Calculated properties

Rh2Zr3Cd (space group Fmmm)
functional: hybrid DFT (HSE06)
E_f: -0.31 eV/atom

hexagonal IrNbP (space group P-62m, No. 189)
functional: DFT-PBEsol
E_f: -0.84 eV/atom

hexagonal Pd3Ir3Ge2Si (space group P-6, No. 174)
functional: DFT-PBEsol
E_f: -0.36 eV/atom

tetragonal In4BaGeSi2 (space group P4/mmm, No. 123)
functional: PET-OMat-S (machine-learned potential)
remark: doubtful: it relaxed to a cell whose proportions differ from the given one's by over 8%
E_f: -0.06 eV/atom

monoclinic AlSiS3 (space group C2/m, No. 12)
functional: r2SCAN+D3(BJ)
E_f: -0.87 eV/atom

monoclinic Pd2K4S5O (space group Cm, No. 8)
functional: optPBE-vdW
E_f: -0.79 eV/atom

MgScIrNi (space group F-43m)
functional: revTPSS
remark: doubtful: it includes the strain energy of another functional's geometry
E_f: -0.49 eV/atom

trigonal VPt3Se2Te6 (space group P3m1, No. 156)
functional: DFT (LDA)
remark: doubtful
E_f: -0.14 eV/atom